DFT results

When Ba2Zn7In [P-4m2] is calculated with DFT (r2SCAN), the absorption cross section per unit volume of a small sphere in water from 400 to 700 nm is 21 μm²/μm³ and the absorption cross section per unit volume of a small sphere in water from 700 to 1350 nm is 5.1 μm²/μm³.
We ran r2SCAN+rVV10 on C2H8CaN8O6 [C2/c] and found that its avg. Bader charge (Ca) is 1.68 e, its avg. Bader charge (C) is 1.03 e, its avg. Bader charge (O) is -1.07 e, its avg. Bader charge (N) is -0.29 e and its avg. Bader charge (H) is 0.63 e.
When ThZn4 [I4/mmm] is calculated with DFT (r2SCAN), the absorption cross section per unit volume of a small sphere in water from 400 to 700 nm is 16 μm²/μm³ and the absorption cross section per unit volume of a small sphere in water from 700 to 1350 nm is 5.6 μm²/μm³.
When Sc4W2Al3C3 [C2/c] is calculated with DFT (r2SCAN), the n(C 2p) per atom summed over filled states is 3.3 and the barycentre of the filled part of the C 2p band referenced to the Fermi energy is -3.65 eV.